Computed values

Task: estimate the LAK on r²SCAN geometries result for P-doped Ge (Fd-3m, 2.0×10²⁰ cm⁻³, 0.463 at.% substitutional P) (non-SOC calculation, ordered array of neutral impurities, host at its undoped r2SCAN lattice constants, conduction band edge defined at L) (remark: the same calculation in HSE06 missed its lab check).
Answer: theoretical band-gap change ΔE_g for jellium electron doping of the pure host to the same carrier concentration -0.003 eV

Task: estimate the optB88-vdW//rev-vdW-DF2 result for Mo(NH)Cl2* → MoNCl2* + H* on the Mo/N-terminated β-Mo2N(001) surface (remark: the same calculation in rev-vdW-DF2 missed its lab check; the barrier may be too low, as DFT didn't follow the whole path).
Answer: activation energy from the adsorbed reactant 0.94 eV

Q: What does r²SCAN+SOC + Boltzmann transport with a constant relaxation time give for orthorhombic K3Au5Tl (Imma, no. 74) (r2SCAN-relaxed structure, a < c < b) (remark: the same calculation in r2SCAN missed its lab check on Hall coefficients for a constant mean free path)?
A: The ordinary R_H at 295 K (H ∥ a, low-field limit, negative if electron-like) is -22.6 ×10⁻¹⁰ m³/C, the ordinary R_H at 295 K (H ∥ b, low-field limit, negative if electron-like) is -8.12 ×10⁻¹⁰ m³/C, the low-field ordinary Hall coeff. (295 K, B ∥ c, n-type negative) is 0.618 ×10⁻¹⁰ m³/C and the directional mean of the ordinary Hall coefficient for ω_cτ ≪ 1 at 295 K (R_H < 0 for electrons) is -10.0 ×10⁻¹⁰ m³/C.

Q: What does PBE0-D3(BJ)//ωB97X-D3(BJ) give for the reactant complex of the gas-phase abstraction CuI + SiH3 → Cu + SiH3I (spin multiplicity 2) (remark: not checked against measurements)?
A: The ΔH(298 K) relative to separated reactants is -118.4 kJ mol⁻¹.

Task: estimate the r²SCAN with HSE06 band edges result for Ni substituting for Cu (NiCu) in cuprite Cu2O (remark: a further charge may be stable; this method missed its lab check).
Answer: max. stable charge state q 0.00 e and lower limit of the stable charge states -1 e

Q: What does HISS give for N on O's site in amorphous In-Ga oxide (In:Ga = 2:1) (at an O site originally bonded to In at 2.08 Å, In at 2.14 Å, In at 2.15 Å, In at 2.40 Å) (remark: a learned potential made the glass; not checked against measurements, and a related check on crystals missed; one site in one model)?
A: The ΔE_rxn of O vacancy filling (½N2 reference, charge 0 → -1, E_F = E_C, negative when favored) is 0.13 eV and the ΔE_rxn of O vacancy filling (½N2 reference, charge +2 → -1, E_F = E_C, negative when favored) is -0.16 eV.

Q: What does DFT-HSE06 give for W on Si's site in 4H-SiC (P63mc) (on the quasi-cubic site of Si, net spin 1 μB at charge +1 and 2 μB at charge 0)?
A: The (0/+) thermodynamic transition level above the valence band edge is 1.69 eV and the donor ionization energy (0/+) is 1.45 eV.
In experiments on SiC (4H, P63mc), the defect level below the conduction band is 1.45 eV (for W, deep donor (+/0), approximate optical photoionization threshold, photo-induced absorption threshold).

Task: estimate the r²SCAN+rVV10 result for O adatom on free-standing monolayer InSe (remark: the same atoms are lower as another defect; not checked against measurements).
Answer: E_f(q = 0), O2 gas reference -0.02 eV

Q: What does PBEsol ΔSCF on r²SCAN+rVV10 geometries give for a C atom (bonded to 3 H and Zn; one of 2 alike) of intact adsorbed ZnMe2 on clean NiAl(110) slab (surface concentration Γ = 1.08 nm⁻²) (remark: not checked against measurements; at best metastable, as a reacted form is lower)?
A: The core-level C 1s binding-energy shift (relative to C bonded to 3 H and Zn in gaseous ZnMe2, after adding the adsorbate-free surface's work function) is -1.96 eV.

Q: What does r²SCAN+rVV10 give for a C atom (in C2H5N; bonded to 2 H and N, and to Ru of the surface) of the adsorbed product of the step NMe2* → MeN=CH2* + H* (earlier: NMe2 is adsorbed alone) on bare Ru(0001) (coverage 0.99 per nm²) (remark: the product may have lower forms)?
A: The r(C-H) is 1.10 Å, the r(C-N) is 1.44 Å, the r(C_ads–Ru_surf) is 2.12 Å and the height relative to the topmost heavy atom of the surface before adsorption is 2.0 Å.

Q: What does PBEsol at r²SCAN's lattice give for the C-C pair (CAl–CAl) in alpha-Al2O3 (R-3c, no. 167) (charge +2, Ci symmetry, local vibrational mode: the 2nd highest of 6, shared by the defect's C and C) (remark: its lab check passed, but had no case like this)?
A: The wave number within the harmonic approximation is 1482 cm⁻¹.

Q: What does RPBE//rev-vdW-DF2 give for the Langmuir–Hinshelwood reaction H2(a) + F(a) → HF(a) + H(a) on the Si-terminated (011) face of PtSi (Miller indices for b < a < c) (remark: not checked against measurements)?
A: The surface reaction energy ΔE, each adsorbate in its own cell is 0.97 eV.

Task: estimate the DFT-r2SCAN result for wurtzite-structure ZnO with 33.3% of its cation sites occupied by Mg (fully relaxed, single Zn32Mg16O48 SQS) (remark: the same calculation in r2SCAN+rVV10 missed its lab check).
Answer: ε_∞,⊥ 3.63 and high-frequency dielectric constant parallel to the c axis 3.70

Task: estimate the transition-state theory on optB88-vdW//r²SCAN+rVV10 result for the reaction Ru(EtCp)2 → C14H17Ru* + H* (by C-H scission; Ru(EtCp)2 = bis(ethylcyclopentadienyl)ruthenium) at a full inhibitor layer of (dimethylamino)trimethylsilane (bound by SiMe3(NMe2) → SiC5H14N* + ½ H2; 2.0 per nm²) on bare (110) face of tungsten (lateral cell area 1.48 nm², under 10 Pa of gas) (remark: not checked against measurements; the inhibitors move aside, over an unknown barrier; with estimated vibrations).
Answer: Arrhenius activation energy of the reaction from the adsorbed state at 250 °C 1.36 eV, log10[k(250 °C)/s⁻¹] for the adsorbed precursor state reacting -0.5, log10(k_rev/s⁻¹) at 250 °C -1.1 and log10 of the reactive sticking coefficient at 250 °C -11.5

Q: What does r²SCAN with semicore states give for an O atom (bonded to 3 In at 2.04 to 2.06 Å) in a-In2O3 (quenched, defect-free, sample ID 2) (remark: such values missed their lab check; a learned potential made the glass)?
A: The C_Q(¹⁷O) is 5.41 MHz.

Task: estimate the LAK on r²SCAN geometries result for an O atom (bonded to 1 In, 2 Ga and 1 Zn; 3.62 Å from the defect) at interstitial H (charge +1; as a hydroxyl; nearest metals Ga at 2.3 Å, Zn at 2.6 Å, In at 2.8 Å, In at 2.9 Å and In at 3.0 Å) in a-InGaZnO4 (remark: such values missed their lab check; a learned potential made the glass; includes a lasting rearrangement of the glass; the sign means little, as η is near 1).
Answer: C_Q(¹⁷O) 2.42 MHz